## gas-phase ion-pair formation e⁻ + CoCp(CO)(CNMe) → CoCp(CO)⁺ + CNMe⁻ (as loosely held pieces) + e⁻, CNMe: methyl isocyanide
PBE0-D3(BJ)//ωB97X-D3(BJ) results
remark: not checked against measurements; the double hybrid and the other functionals disagree; a ground state's spin is unsure
thermodynamic threshold energy at 0 K: 8.94 eV

## hydroxyl-terminated monoclinic HfO2(-111) with 2.3 terminal and 2.3 bridged OH per nm², band of the antisymmetric Hf-O stretch of O bonded to three Hf and Ru (the higher in wavenumber of 2 such; one mode per cell) at the reacting site after the step O-H* + RuCp2 → O-Ru(C5H5)* + CpH, cell area 1.3 nm²
rev-vdW-DF2 results
remark: the product may have lower forms
average bond length for the stretching mode: 2.138 Å

## zircon-type ZrSiO4, interstitial manganese atom (Mn_{i})
HSE06 results
remark: a lower state may be missing; this method missed its lab check
q_max (stable charge states): 4 e

## P21/c-phase Hf0.5Zr0.5O2 doped with silicon (3.12% of cations) and containing uncompensated oxygen vacancies (3.12% of oxygen sites), zero stress, one Zr16Hf15SiO62 special quasirandom structure (SQS)
HSE06 on r²SCAN+rVV10 geometries results
remark: not checked against measurements
calculated energy gap (counting any defect levels): 1.47 eV

## Ta2O5 (amorphous, 4.7 surface OH per nm²), N atom (in C8H19N2Ta; bonded to C and Ta) of the adsorbed product of the step O-H* + O-Ta(NtBu)(NEt2)2* → (O)2Ta(NtBu)(NEt2)* + HNEt2 (earlier: Ta(NtBu)(NEt2)3 binds at O-H and loses NEt2 as HNEt2), at a coverage of 0.79/nm²
r²SCAN ΔSCF on r²SCAN+rVV10 geometries results
remark: not checked against measurements; one small patch, and a learned potential made the glass; the surface is metastable, as it has a lower form; the product may have lower forms
core-level N 1s binding-energy shift (relative to N bonded to C and Ta in gaseous Ta(NtBu)(NEt2)3): -0.55 eV
initial-state part of the N 1s shift (relative to N bonded to C and Ta in gaseous Ta(NtBu)(NEt2)3): 0.28 eV
final-state (screening) part of the N 1s shift (relative to N bonded to C and Ta in gaseous Ta(NtBu)(NEt2)3): -0.83 eV

## Si(100)-(2×1), with one F on each dimer atom, one impact of a neutral 25 eV Kr atom, incident along the normal, on a line that passes 1.31 Å from Si 2.5 Å below the top and 0.63 Å from Si 3.9 Å below the top, slab at 0 K, depths below the host's highest atom, negative above it
r²SCAN molecular dynamics results
remark: one trajectory, not a mean
potential energy change at 636.2 fs: 11.24 eV

## reaction Ru(CH3C(O)CHC(CH2)O)(acac)(CO)2* → Ru(acac)(CO)2* + CH3C(O)CHC(CH2)O* on Al/Ru-terminated RuAl(110), acac: acetylacetonate
harmonic transition-state theory on r²SCAN+rVV10//rev-vdW-DF2 results
remark: the same calculation in rev-vdW-DF2 missed its lab check on barriers; the barrier may be far too high, as the path may not begin at the reactant's lowest pose; the slab's lower magnetic state isn't used
log10 of the forward rate constant in s⁻¹ at 200 °C: 7.1
log10 of the forward rate constant in s⁻¹ at 300 °C: 8.5
log10 of the forward rate constant in s⁻¹ at 400 °C: 9.4
log₁₀(k_−1/s⁻¹), reverse step, per site with θ = 1 for each reacting adsorbate, T = 300 °C: 4.0

## gaseous SiF4(py), name: tetrafluoro(pyridine)silicon
G0W0@ωB97X-D3(BJ)//ωB97X-D3(BJ) results
negative of the energy of occupied level 7 relative to vacuum, counted from the highest, degenerate levels grouped: 15.0 eV
negative of the energy of occupied level 8 relative to vacuum, counted from the highest, degenerate levels grouped: 15.1 eV
negative of the energy of occupied level 9 relative to vacuum, counted from the highest, degenerate levels grouped: 15.6 eV
negative of the energy of occupied level 10 relative to vacuum, counted from the highest, degenerate levels grouped: 15.7 eV
negative of the energy of occupied level 11 relative to vacuum, counted from the highest, degenerate levels grouped: 15.8 eV
negative of the energy of occupied level 12 relative to vacuum, counted from the highest, degenerate levels grouped: 16.2 eV

## SiHI2 adsorbed at 2.4 (CH3)3CN nm⁻² precoverage on the Si-terminated tetragonal MoSi2(112) surface, surface cell area 1.65 nm²
rev-vdW-DF2 results
remark: this method missed its lab check on clean surfaces; an adsorbed state may be short-lived; the clean surface's cell may differ in width
shift in adsorption energy vs. the clean surface (positive if weaker): 0.51 eV

## tetragonal P42/nmc Hf0.5Zr0.5O2 with Pr substituting 18.8% of the cation sites and charge-compensating vacancies on 4.69% of the O sites, zero stress, one Hf13Zr13Pr6O61 special quasirandom structure (SQS)
r²SCAN+rVV10 results
remark: the tetragonal cell is distorted, and is tetragonal only on average; nearer to cubic than to tetragonal
effective coordination number of O: 3.3
average length of bonds to O: 2.167 Å

## isolated slab of 6 cation layers cleaved from bulk rutile TiO2 (P42/mnm) along the (110) plane, 2×1 cell, bare faces, 1 magnesium in place of titanium and 1 oxygen vacancy per 38 Å² cell, dopants in the first cation layer from the surface
r²SCAN+rVV10 results
remark: not checked against measurements
solution energy (taking up rock-salt MgO and giving off rutile TiO2): 1.115 eV per Mg
change in vacuum-level offset upon doping (face nearer the dopants minus far face): -0.57 eV

## *N2H4 + *F → *NH2NH + *HF on Ir(100)
harmonic transition-state theory on RPBE//rev-vdW-DF2 results
log₁₀(k_−1/s⁻¹), reverse step, per site with θ = 1 for each reacting adsorbate, T = 300 °C: 9.0

## hexagonal GaN, cadmium–boron defect pair (Cd_{Ga}–B_{Ga}), charge -1, C1 symmetry, local vibrational mode: the 5th highest of 7, in a phonon gap
r²SCAN results
remark: its lab check passed, but had no case like this
Δω_harm (¹¹B→¹⁰B at defect B): 4.3 cm^-1

## amorphous mixed oxide of indium, gallium and zinc in the atomic proportions 5:1:6, Zn atom (bonded to 4 O; 3.20 Å from the defect) at interstitial H (charge +1; as a hydroxyl; nearest metals Zn at 2.4 Å, Ga at 2.6 Å, Zn at 2.6 Å, Zn at 2.7 Å and In at 2.8 Å)
LAK on r²SCAN geometries results
remark: such values missed their lab check; a learned potential made the glass
⁶⁷Zn NMR quadrupolar coupling parameter C_Q: 12.8 MHz

## amorphous mixed oxide of indium, gallium and zinc in the atomic proportions 3:2:1, random O atom, defect-free
LAK with a full core hole on r²SCAN geometries results
remark: such values missed their lab check; a learned potential made the glass
E_centroid (O K-edge XAS, 528–548 eV, 1 eV broadening, calibrated to expt. ZnO peak, avg. of the 4 sites bonded to 2 In + 1 Ga + 1 Zn): 538.46 eV
mean O K-edge absorption centroid energy of the 3 O atoms bonded to 2 In and 1 Zn (window 528–548 eV, broadening 1 eV, energy scale calibrated to the measured peak of ZnO): 538.27 eV
mean O K-edge absorption centroid energy of the 7 O atoms bonded to 3 In and 1 Ga (window 528–548 eV, broadening 1 eV, energy scale calibrated to the measured peak of ZnO): 538.55 eV
mean O K-edge absorption centroid energy of the 5 O atoms bonded to 3 In and 1 Zn (window 528–548 eV, broadening 1 eV, energy scale calibrated to the measured peak of ZnO): 538.22 eV
O K-edge XAS centroid (528–548 eV, 1 eV broadening, calibrated to the measured ZnO peak, averaged over the 5 O sites bonded to 4 In): 538.44 eV
mean O K-edge absorption centroid energy of the 3 O atoms bonded to 1 In and 2 Ga (window 528–548 eV, broadening 1 eV, energy scale calibrated to the measured peak of ZnO): 538.93 eV

## Q³ α-cristobalite SiO2(101) surface (4.9 SiOH nm⁻²), band of the antisymmetric deformation of CH3 bonded to Al (4 modes per cell) at the reacting site after the step O-SiMe3* + AlMe3 → O-AlMe2* + SiMe4 (earlier: SiMe3(NMe2) binds at O-H and loses NMe2 as HNMe2), cell area 1.6 nm²
r²SCAN+rVV10 results
remark: not checked against measurements; the product may have lower forms
infrared band strength per cell for out-of-plane polarisation: 1.9 km/mol

## amorphous In-Ga-Zn oxide (In:Ga:Zn = 1:3:2), O atom (neighbours Ga at 1.85 Å (which has 4 O), Ga at 1.87 Å (4 O), In at 2.13 Å (5 O)), defect-free, quenched sample 7, 1 eV broadening, energy scale calibrated to ZnO's measured peak
r²SCAN with half a core hole results
remark: such values missed their lab check; a learned potential made the glass
leading-edge position of the O K-edge XAS at σ_abs = 0.25 Mb: 532.54 eV
absorption-weighted mean photon energy ⟨E⟩ at the O K edge from 528 to 548 eV: 539.19 eV
O K-edge XANES peak energy (peak 1 of 4): 534.2 eV
O K-edge absorption peak energy (2nd of 4 peaks): 535.7 eV
E_peak (O K-edge absorption, peak 3 of 4): 538.0 eV
E_peak (O K-edge XAS, peak 4 of 4): 542.5 eV

## trigonal C1 Ta2 (P-3m1), interstitial niobium atom (Nb_{i})
optB86b-vdW on r²SCAN geometries results
remark: not checked against measurements; a lower, disordered structure isn't counted
E_sol(Nb) vs. bulk Nb: 7.87 eV

## polar orthorhombic (Pca21) HfO2 with Ti on 12.5% of the cation sites, clamped to the polar phase's (111) plane at 0% biaxial strain, in its own lowest orientation, one quasi-random Hf28Ti4O64 cell
HSE06 on r²SCAN+rVV10 geometries results
remark: not checked against measurements
ΔE relative to the polar Pca2_1 film: 0.0 meV per formula unit

## HfZrO4 (Pc), Sr on Hf's site next to Sr on Hf's site, an ordered alloy, in its lowest form at each charge
r²SCAN results
remark: not checked against measurements
lowest of the three principal elastic dipole components, charge -2, Fermi level pinned to the VBM (positive = lattice dilation): 29.5 eV
middle eigenvalue of the elastic dipole tensor, charge state -2, E_F at the valence band maximum (positive for lattice expansion): 39.3 eV
highest principal component of the elastic dipole tensor, P_max (charge state -2, Fermi level at the valence band maximum, positive for expansion of the host): 42.6 eV

## amorphous Ga-Zn-O with Ga:Zn = 1:1, O atom (neighbours Ga at 1.85 Å (which has 4 O), Ga at 2.00 Å (6 O), Zn at 2.04 Å (4 O), Zn at 2.18 Å (3 O); 2.87 Å from the defect) at an O vacancy (charge 0; the missing O was bonded to 1 Ga and 2 Zn; nearest metals Zn at 1.4 Å, Ga at 1.7 Å, Zn at 1.9 Å, Ga at 3.1 Å and Ga at 3.4 Å), 1 eV line broadening, absolute energy scale set by the measured peak of ZnO
r²SCAN with half a core hole results
remark: such values missed their lab check; a learned potential made the glass
leading-edge position of the O K-edge XAS at σ_abs = 0.25 Mb: 532.68 eV
absorption-weighted mean photon energy ⟨E⟩ at the O K edge from 528 to 548 eV: 538.93 eV
O K-edge XANES peak energy (peak 1 of 2): 535.4 eV
O K-edge absorption peak energy (2nd of 2 peaks): 540.0 eV

## one Re atom on free-standing monolayer 1T-ZrS2 with two S vacancies, one in each face and as close as they can be
HSE06+rVV10 on r²SCAN+rVV10 geometries results
remark: the same calculation in r2SCAN+rVV10 missed its lab check; includes a lasting relaxation of the sheet; the empty opening is metastable
binding energy at the most stable site, relative to the free atom (positive = bound): 5.38 eV
saddle-point energy for permeation relative to the free atom: -3.89 eV
relative energy of the deepest site (zero: adatom on pristine sheet): -1.35 eV
energy relative to an adatom on the pristine sheet at the transition state for passing through: 0.13 eV

## zinc-blende ZnS (F-43m), interstitial W
DD-RSH-CAM results
remark: a lower state may be missing; spin-orbit coupling matters here, and is left out; less sure for a partly filled d or f shell; this method missed its lab check
acceptor ionization energy (-1/0): 3.88 eV
transition level ε(-1/0) measured down from the CBM: 0.21 eV

## beta-Si3N4, carbon–aluminum defect pair (C_{Si}–Al_{Si}), μ_tot(q = -1) = 0 μB, μ_tot(q = -2) = 1 μB
DD-r²SCAN + one-dimensional multiphonon theory with HSE06 coupling results
remark: the pair isn't bound at some charges; from an extrapolated curve; such values missed their lab check badly, and real capture can be far faster
direct multiphonon electron capture cross-section at 300 K, charge state -1: 5.8e-18 cm²